DFT results

Within DD-PBE0 on HSE06 geometries, Zn on Al's site in wurtzite AlN (P63mc) (charge 0, spin 1/2, about C3v symmetry, nucleus: N with 3 Al at 1.90 Å and 1 Zn at 2.23 Å, with the most spin) is found to have an isotropic ¹⁴N hyperfine coupling a of 17.7 MHz, an axial ¹⁴N hyperfine coupling b (A∥ = a + 2b) of 29.6 MHz, a quadrupole coupling eQVzz/h of ¹⁴N of 5.36 MHz and a net spin on the atom (in its Voronoi cell) of 0.618 electrons.